r²SCAN+rVV10 predicts that perovskite BaZrO3 with 1 Zn for Zr and 1 O vacancy in 8 formula units (lowest arrangement found, stress-free, space group Cm) (remark: not checked against measurements; its symmetry isn't settled) has an effective number of neighbours coordinating zirconium of 5.8, a greatest distance of any Zr atom from its ideal site of 0.18 Å, an average bond length at the Zn sites of 2.075 Å, a shortest nearest-neighbour bond length at Zn sites of 2.013 Å, an effective number of neighbours coordinating zinc of 5 and a greatest distance of any Zn atom from its ideal site of 0.09 Å.
r²SCAN+rVV10 gives ferroelectric orthorhombic ZrO2 (space group Pca21) with 3.12% of the anion sites occupied by N and 3.12% by Cl (stress-free, Zr32O60N2Cl2 cell) an effective number of nearest neighbors of Zr of 6.6, a d_mean(Zr), bond length of 2.154 Å, an effective number of nearest neighbors of O of 3.4, a d_mean(O), bond length of 2.152 Å, an effective number of nearest neighbors of N of 3.8 and a d_mean(N), bond length of 2.119 Å.
r²SCAN+rVV10 predicts that C:ZrO2 (antipolar Pbca, C on 1.56% of anion sites, compensating V_O on 1.56% of O sites) (stress-free, Zr32CO62 cell) has an effective number of nearest neighbors of Zr of 6.7, a d_mean(Zr), bond length of 2.150 Å, an effective number of nearest neighbors of O of 3.4, a d_mean(O), bond length of 2.148 Å, an effective number of nearest neighbors of C of 3.9 and a d_mean(C), bond length of 2.152 Å.